First-principles data

At the r²SCAN level, the (100) surface of Zr2PtGe2 [#12] (d_slab = 8.9 Å) shows an average DOS within approximately ±0.2 eV of the Fermi level of 0.645 states/eV per atom.